DFT results

compound; space group; system; functional; remark; ⁹¹Zr isotropic hyperfine coupling constant [MHz]
HfO4Zr; Pc; (W_Hf–C_O) defect complex, polar orthorhombic phase, Hf and Zr in alternate (001) planes, charge -1, spin 1/2, on the O site with 1 Hf and 2 Zr at a mean 2.11 Å, about C1 symmetry, nucleus: Zr with 6 O at 2.05 to 2.25 Å and 1 C at 2.22 Å, 3.17 Å from the atom with the most spin; r2SCAN on HSE06 geometries; "hardly checked against measurements for such a metal; the isotropic part is numerically unsure by about 3 MHz; the isotropic part lacks core polarization; in a test radical the isotropic part was over 25% off the all-electron value"; 8.67
baddeleyite (O2Zr); -; (O_i–Nb_Zr) defect complex, charge 0, spin 1/2, about C1 symmetry, nucleus: Zr with 8 O at 2.07 to 2.36 Å, 2.12 Å from the atom with the most spin; DD-PBE0 on HSE06 geometries; "this charge is never the stable one; the isotropic part is numerically unsure by about 3 MHz; the isotropic part lacks core polarization"; 15.1
zircon (O4SiZr); -; (H_i–Al_Si) defect complex, charge +1, spin 1/2, about C1 symmetry, nucleus: Zr with 8 O at 2.06 to 2.32 Å, 2.23 Å from the atom with the most spin; HSE06; "the isotropic part is numerically unsure by about 3 MHz; the isotropic part lacks core polarization"; 8.09
wurtzite AlN; P63mc; (Zr_Al–Sc_Al) defect complex, charge -1, spin 1, about Cs symmetry, nucleus: Zr with 5 N at 2.09 to 2.71 Å, part of the defect and with the most spin; DD-PBE0 on HSE06 geometries; "hardly checked against measurements for such a metal; much of the isotropic part may be the PAW potential's error; the isotropic part is numerically unsure by about 3 MHz; the orbital term is left out, and may be large; the isotropic part lacks core polarization"; 28.9
m-HfO2; -; (Zr_Hf–S_O) defect complex, charge +1, spin 1/2, on the O site with 3 Hf at a mean 2.08 Å, about C1 symmetry, nucleus: Zr with 6 O at 2.04 to 2.23 Å and 1 S at 2.89 Å, part of the defect, 2.89 Å from the atom with the most spin; DD-PBE0 on HSE06 geometries; "this charge is never the stable one; the isotropic part is numerically unsure by about 3 MHz; the isotropic part lacks core polarization"; -3.70
alpha-Al2O3; -; (Zr_Al–Si_Al) defect complex, charge +1, spin 1/2, about C1 symmetry, nucleus: Zr with 6 O at 1.99 to 2.19 Å, part of the defect and with the most spin; r2SCAN on HSE06 geometries; "hardly checked against measurements for such a metal; this charge is never the stable one; much of the isotropic part may be the PAW potential's error; the isotropic part is numerically unsure by about 3 MHz; the orbital term is left out, and may be large; the isotropic part lacks core polarization; in a test radical the isotropic part was over 25% off the all-electron value"; 145
α-quartz O2Si; -; (Zr_Si–Ge_Si) defect complex, charge -1, spin 1/2, about C1 symmetry, nucleus: Zr with 5 O at 1.92 to 2.57 Å, part of the defect, 3.15 Å from the atom with the most spin; HSE06; "a lower, rearranged state exists; the isotropic part is numerically unsure by about 3 MHz; the isotropic part lacks core polarization"; -2.88